First-principles data

According to r²SCAN+SOC, RuIr2NiAl4 (space group P4mm) has a near-Fermi-level density of states (DOS, window half-width ≈ 0.4 eV) of 0.236 states/eV per atom.

At the PBEsol level, Mo substituting for Ti (13-fold site) in Ti4In2C (space group I41/amd) (1 in 16) shows a near-Fermi-level density of states (DOS, window half-width ≈ 0.4 eV) of 0.741 states/eV per atom.

At the r²SCAN level, Sc replacing Zr (site 1 of 2) in Zr3Ta4C7 (space group C2/m) (1 of 9 replaced) shows a near-Fermi-level density of states (DOS, window half-width ≈ 0.4 eV) of 0.241 states/eV per atom.

At the r²SCAN level, BaPbRhGe2 (space group Fmm2) shows a near-Fermi-level density of states (DOS, window half-width ≈ 0.4 eV) of 0.415 states/eV per atom, a G_Hill of 34.28 GPa, an aggregate Young's modulus Y (VRH) of 89.33 GPa, a ν_VRH of 0.303, a polycrystalline P-wave velocity of 3.829 km s⁻¹ and a polycrystalline shear wave velocity of 2.036 km s⁻¹.

According to r²SCAN, SrIrSi2Ge (space group Fmm2) has a near-Fermi-level density of states (DOS, window half-width ≈ 0.4 eV) of 0.357 states/eV per atom and a formation energy referenced to the I4mm phases of SrIrGe3 and SrIrSi3 of -10.02 meV per atom.

At the TM level, Sn replacing Al in GaAlNP (space group P-4m2) (1 of 8 replaced) shows a near-Fermi-level density of states (DOS, window half-width ≈ 0.4 eV) of 0.068 states/eV per atom.

At the rev-vdW-DF2 level, P replacing Ge (site 4 of 8) in Sn3Si5Ge8 (space group R3m) (4.17% P-doped) shows a near-Fermi-level density of states (DOS, window half-width ≈ 0.4 eV) of 0.151 states/eV per atom.

At the r²SCAN level, YCo2SiP (space group I4mm) shows a near-Fermi-level density of states (DOS, window half-width ≈ 0.4 eV) of 0.458 states/eV per atom, a DOS spin polarization near E_F of 16.92 % and a largest local magnetic moment (spin contribution) of 0.727 μ_B.

At the r²SCAN+SOC level, HfPd14Al (space group P4/mmm) shows a near-Fermi-level density of states (DOS, window half-width ≈ 0.4 eV) of 0.903 states/eV per atom.

At the vdW-DF level, neutral antisite Ta on the Nb sublattice in Ta2NbN3 (space group Amm2) (simulation box of 30 atoms) shows a near-Fermi-level density of states (DOS, window half-width ≈ 0.4 eV) of 0.092 states/eV per atom.

At the HSE06 level, Cl replacing S (site 4 of 8) in Ta2NbWS8 (space group P3m1) (1 of 32 replaced) (remark: doubtful: the cells may differ in a second way, such as a distortion that only some of them made, so their differences needn't come from the stated change) shows a near-Fermi-level density of states (DOS, window half-width ≈ 0.4 eV) of 0.342 states/eV per atom.

According to PBEsol, Li substituting for Ge in diamond-cubic Ge (space group Fd-3m) (1 in 32) has a near-Fermi-level density of states (DOS, window half-width ≈ 0.4 eV) of 0.203 states/eV per atom.

At the rVV10 level, Sn3TeSe8 (space group R-3m) shows a near-Fermi-level density of states (DOS, window half-width ≈ 0.4 eV) of 0.336 states/eV per atom, a G_Hill of 14.67 GPa, an aggregate Young's modulus Y (VRH) of 37.92 GPa, a c11 of 80.11 GPa, a c12 of 27.14 GPa and a c13 of 15.35 GPa.

According to r²SCAN+rVV10, Mn replacing Cu in AuCu3 (space group P6_3/mmc) (1 of 18 replaced) (remark: doubtful) has a near-Fermi-level density of states (DOS, window half-width ≈ 0.4 eV) of 0.328 states/eV per atom.

At the PBEsol level, a substitutional vanadium impurity in Ru (1 of 36 replaced) shows a near-Fermi-level density of states (DOS, window half-width ≈ 0.4 eV) of 0.809 states/eV per atom.

According to rev-vdW-DF2, Zr replacing Ti in TiRuPtAl (space group P4mm) (1 of 8 replaced) has a near-Fermi-level density of states (DOS, window half-width ≈ 0.4 eV) of 0.593 states/eV per atom.

At the HSE06 level, neutral H at an interstitial site in Co3Ni (space group P6_3/mmc) (simulation box of 24 atoms) (remark: doubtful: the cells may be in different spin or electronic states, so their differences needn't come from the stated change) shows a near-Fermi-level density of states (DOS, window half-width ≈ 0.4 eV) of 0.277 states/eV per atom, a DOS spin polarization near E_F of -34.69 %, a total spin magnetic moment of the cell of 38.26 μ_B and a largest local magnetic moment (spin contribution) of 2.108 μ_B.

According to PBEsol, neutral antisite S on the C sublattice (next to 6 Zr) in HfZrCS (space group P-3m1) (simulation box of 32 atoms) has a near-Fermi-level density of states (DOS, window half-width ≈ 0.4 eV) of 0.270 states/eV per atom.

At the MGGAC level, Cu4Zn3 (space group R-3) shows a near-Fermi-level density of states (DOS, window half-width ≈ 0.4 eV) of 0.250 states/eV per atom.

According to BEEF-vdW, a neutral missing Pt atom (site 2 of 2) in Ba2Pt3 (space group C2/c) (simulation box of 30 atoms) has a near-Fermi-level density of states (DOS, window half-width ≈ 0.4 eV) of 0.389 states/eV per atom.

At the N12 level, a neutral Ni vacancy (12-fold site) in TiNi12 (space group I4/mmm) (26-atom cell) shows a near-Fermi-level density of states (DOS, window half-width ≈ 0.4 eV) of 1.670 states/eV per atom, a DOS spin polarization near E_F of -32.79 %, a total spin magnetic moment of the cell of 7.253 μ_B and a largest local magnetic moment (spin contribution) of 0.451 μ_B.

At the r²SCAN level, Ag replacing Pt in PtAu2Zn (space group I-4m2) (1 of 8 replaced) shows a near-Fermi-level density of states (DOS, window half-width ≈ 0.4 eV) of 0.247 states/eV per atom.

At the r²SCAN level, Cd substituting for Ag (next to 6 Ag, 3 Co and 3 Ni) in Co5Ni3Ag2 (space group P3m1) (25% Cd) shows a near-Fermi-level density of states (DOS, window half-width ≈ 0.4 eV) of 0.763 states/eV per atom, a DOS spin polarization near E_F of -64.09 %, a total spin magnetic moment of the cell of 21.62 μ_B and a largest local magnetic moment (spin contribution) of 1.912 μ_B.

According to LDA, hexagonal Pd2Ge (space group P-62m) has a near-Fermi-level density of states (DOS, window half-width ≈ 0.4 eV) of 0.246 states/eV per atom.

At the HSE06 level, Ru replacing Au in Nb3Au2 (space group I4/mmm) (1 of 10 replaced) shows a near-Fermi-level density of states (DOS, window half-width ≈ 0.4 eV) of 0.513 states/eV per atom.

According to PBEsol, In substituting for Mg (site 1 of 3) in Mg5YAg6 (space group P2/m) (10% In) has a near-Fermi-level density of states (DOS, window half-width ≈ 0.4 eV) of 0.335 states/eV per atom.

At the SCAN+rVV10 level, alpha-Ta2C (space group P-3m1) shows a near-Fermi-level density of states (DOS, window half-width ≈ 0.4 eV) of 0.244 states/eV per atom.

At the HSE06 level, a neutral Al-on-Ca antisite (13-fold site) in Ca3Ga4Al2 (space group C2/m) (27-atom cell) shows a near-Fermi-level density of states (DOS, window half-width ≈ 0.4 eV) of 0.324 states/eV per atom.

At the N12 level, W replacing Cr in CaLa2CrO6 (space group R-3) (1 of 4 replaced) shows a near-Fermi-level density of states (DOS, window half-width ≈ 0.4 eV) of 0.274 states/eV per atom, a DOS spin polarization near E_F of 100 %, a total spin magnetic moment of the cell of 8 μ_B and a largest local magnetic moment (spin contribution) of 2.401 μ_B.

At the TASK level, a neutral missing Sn atom in La6NiSn2 (space group P31m) (simulation box of 27 atoms) (remark: doubtful: the cells may differ in a second way, such as a distortion that only some of them made, so their differences needn't come from the stated change) shows a near-Fermi-level density of states (DOS, window half-width ≈ 0.4 eV) of 0.878 states/eV per atom.

At the r²SCAN+D3(BJ) level, a neutral Mo-on-Nb antisite (site 1 of 2) in Nb2MoVS8 (space group Pmm2) (24-atom cell) shows a near-Fermi-level density of states (DOS, window half-width ≈ 0.4 eV) of 0.272 states/eV per atom, a DOS spin polarization near E_F of -23.63 %, a total spin magnetic moment of the cell of 3.892 μ_B and a largest local magnetic moment (spin contribution) of 1.236 μ_B.

According to LDA, neutral antisite vanadium on the Si sublattice in VSi2 (space group I4/mmm) (simulation box of 27 atoms) has a near-Fermi-level density of states (DOS, window half-width ≈ 0.4 eV) of 0.490 states/eV per atom.